DFT results

formula & space group & case & theory & result \\
\hline
MoO$_{8}$Sr$_{4}$W & Cmmm & - & TM & D(E) averaged from about 0.4 eV below to about 0.4 eV above E$_{F}$ 0.296 states/eV per atom; electron spin polarization in an energy window around E$_{F}$ -36.55 %; largest single-site spin moment (m$_{max}$) 1.515 μB \\
Ba2WO3F4 & Cc & H substituting for O (site 2 of 3), 1 in 12 & DFT (PBEsol) & net magnetic moment of the simulation cell (spin only) 1 μB; largest single-site spin moment (m$_{max}$) 0.324 μB \\
NbRu5Si4 & P4/mmm & (110) surface, 8.2 Å film & r2SCAN meta-GGA & surface energy γ 2.10 J/m^2 \\
Ba$_{5}$In$_{4}$Mg$_{4}$ & C2/m & - & HSE06 hybrid DFT & D(E) averaged from about 0.4 eV below to about 0.4 eV above E$_{F}$ 0.704 states/eV per atom \\
AsCdGaSe & R3m & - & HSE12 & V/N 25.4 Å^3/atom \\
Ga14SiAl5B5As25 & Cm & - & DFT (PBEsol) & unit-cell parameter a 12.81 Å; b lattice parameter 19.38 Å; c 9.489 Å \\
BInNiRh$_{2}$ & P2/m & Se$_{B}$ center, 1 in 6 & r2SCAN meta-GGA & substitution energy E$_{sub}$ 2.58 eV \\
β-ITe & C2/m & nanosheet, 1 layer & revTPSS & VBM depth below vacuum 5.91 eV \\